Computed values

1. CsBi(CO3)2 in No. 15: DFT-r2SCAN mean Bader effective charge QB of Cs 0.91 e, mean Bader effective charge QB of Bi 2.12 e, mean Bader effective charge QB of C 2.32 e, mean Bader effective charge QB of O -1.28 e
2. BaPbHgO2Br2 in Cm: r2SCAN+rVV10 average volume per atom 24.5 Å3/atom
3. TiNbCr in No. 74: DFT-r2SCAN elastic constant C44 50.1 GPa, elastic constant C55 29.0 GPa, elastic constant C66 52.9 GPa
4. La6TeBr8 in No. 148: r2SCAN+rVV10 mean Bader effective charge QB of La 1.46 e, mean Bader effective charge QB of Te -1.63 e, mean Bader effective charge QB of Br -0.89 e
5. WMoTe2Se2 in No. 187: r2SCAN+rVV10 energy spacing of the two uppermost valence bands 0.83 eV
6. CaNi in Pnma: DFT-r2SCAN ⟨V_Bader⟩(Ca) 15.8 Å^3, ⟨V_Bader⟩(Ni) 27.9 Å^3
7. Ba3ZnSb2O9 in P-3m1: DFT-r2SCAN electron effective mass mn* (density of states) 0.20 m₀, effective density of states for electrons at T = 300 K 2.3e+18 per cm³, gap to the next-higher conduction band 4.53 eV, mh* 2.2 m₀, hole density-of-states effective mass 7.6 m₀, hole effective density of states (Nv) at 300 K 5.3e+20 per cm³
8. SrFe3(PO4)3 in Imma: r2SCAN+U ⟨V_Bader⟩(Sr) 18.1 Å^3, ⟨V_Bader⟩(Fe) 8.9 Å^3, ⟨V_Bader⟩(P) 2.8 Å^3, ⟨V_Bader⟩(O) 14.5 Å^3